Simulation summary

With DFT (r2SCAN), we obtain for CrPt₁₂Cu₃ intermetallic (P4/mmm, tetragonal) an electrons per atom (filled shells, Cr 3d) of 4.9, a band centre from the Fermi level (filled shells, Cr 3d) of -2.28 eV, an electrons per atom (filled shells, Pt 5d) of 9.0, a band centre from the Fermi level (filled shells, Pt 5d) of -3.51 eV, an electrons per atom (filled shells, Cu 3d) of 9.7 and a band centre from the Fermi level (filled shells, Cu 3d) of -2.33 eV.